Relaxed structures from a DFT study of a free-standing 1.18 nm thick (100) film of Mo3Al (Pm-3n); 9 atomic layers, both faces Al/Mo-terminated

They can include metastable forms, forms that only their symmetry keeps from distorting, and reference structures, such as a clean host or a free molecule. Many lattices were held, and may come from another functional.

A film (5 Al and 14 Mo atoms), relaxed in PBEsol:
19
Lattice="4.9501 0 0 0 4.9501 0 0 0 24.9" pbc="T T F"
Al 0 0 7.464
Mo 2.475 1.213 7.744
Mo 2.475 3.737 7.744
Mo 0 2.475 8.684
Mo 1.228 0 10.004
Mo 3.722 0 10.004
Al 2.475 2.475 10.05
Mo 0 2.475 11.194
Al 0 0 12.45
Mo 2.475 1.229 12.45
Mo 2.475 3.721 12.45
Mo 0 2.475 13.706
Al 2.475 2.475 14.85
Mo 1.228 0 14.896
Mo 3.722 0 14.896
Mo 0 2.475 16.216
Mo 2.475 1.213 17.156
Mo 2.475 3.737 17.156
Al 0 0 17.436

A film (5 Al and 14 Mo atoms), relaxed in r2SCAN:
19
Lattice="4.9501 0 0 0 4.9501 0 0 0 24.9" pbc="T T F"
Al 0 0 7.433
Mo 2.475 1.216 7.691
Mo 2.475 3.734 7.691
Mo 0 2.475 8.635
Mo 1.229 0 9.987
Mo 3.722 0 9.987
Al 2.475 2.475 10.021
Mo 0 2.475 11.181
Al 0 0 12.45
Mo 2.475 1.232 12.45
Mo 2.475 3.718 12.45
Mo 0 2.475 13.719
Mo 1.229 0 14.913
Mo 3.722 0 14.913
Al 2.475 2.475 14.879
Mo 0 2.475 16.265
Mo 2.475 1.216 17.209
Mo 2.475 3.734 17.209
Al 0 0 17.467
